Computed values

| crystal | space group | case | method | surface energy [J/m²] |
|---|---|---|---|---|
| Mg2 N1 Nb1 O5 Ti1(110) slab | P1 | - | r2SCAN meta-GGA | 1.20 |
| Ca1 Ge2 Ni1 O6(11-1) slab | C2/c | - | r2SCAN meta-GGA | 1.13 |
| Co6 Pt1 Rh1(211) slab | Fm-3m | - | r2SCAN meta-GGA | 2.42 |
| Fr4Sr3CaBi4 | Pm | (101) surface | r2SCAN+rVV10 | 0.36 |
| ordered Ta0.125Nb0.875Mn2Sn(100) slab | I4mm | - | r2SCAN meta-GGA | 1.37 |
| Ag2 K8 S8 W1(11-2) slab | C2 | - | r2SCAN meta-GGA | 0.20 |
| tetragonal silver indium sulfide(211) slab | - | - | r2SCAN+rVV10 | 0.68 |
| tricalcium silicate(10-10) slab | P63mc | - | r2SCAN meta-GGA | 1.28 |